According to r²SCAN+rVV10, a lone Fe adatom at a step of Ag(100) whose edge runs along a close-packed row (remark: this method missed its lab check on metal adatoms; the adatom is metastable, as it's lower once it enters or rearranges the surface) has an adsorption energy at the step's foot, from the free atom (negative if bound) of -3.035 eV.
According to GGA-PBEsol, an isolated Mg adatom at the B-type step (triangular microfacet) on Cu(111) (remark: the same calculation in r2SCAN+rVV10 missed its lab check on metal adatoms) has an adsorption energy at the step's foot, from the free atom (negative if bound) of -2.556 eV.
At the r²SCAN+rVV10 level, a single Bi adatom at an A step (with a square microfacet) of Ru(0001) (remark: this method missed its lab check on metal adatoms; the slab's magnetism may be an artefact) shows an adsorption energy at the step's foot, from the free atom (negative if bound) of -5.228 eV.
According to GGA-PBEsol, a lone Hf adatom at a step of Au(100) whose edge runs along a close-packed row (remark: the same calculation in r2SCAN+rVV10 missed its lab check on metal adatoms; the adatom is metastable, as it's lower once it enters or rearranges the surface) has an adsorption energy at the step's foot, from the free atom (negative if bound) of -6.948 eV.